{"formula": "KNa2Cu3P2", "sg": "R-3m, rhombohedral", "case": "Sr dopant on a Na site (SrNa), 1 in every 8 substituted", "xc": "optB88-vdW", "calculated maximum gap around the Fermi energy [eV]": 0.687, "calculated electronic gap between occupied and empty levels [eV]": 0.000}
{"formula": "Rb2I2Cl11F", "sg": "P1", "case": "middle pair", "xc": "PBE0", "remark": "doubtful: the cells may differ in a second way, such as a distortion that only some of them made, so their differences needn't come from the stated change", "calculated maximum gap around the Fermi energy [eV]": 3.472, "calculated electronic gap between occupied and empty levels [eV]": 3.472}